{"formula": "orthorhombic Si3C2Ge(100) slab", "sg": "Imm2", "case": "7.8 Å thick film", "xc": "SevenNet-l3i5 (machine-learned potential)", "surface energy [J/m²]": 1.08}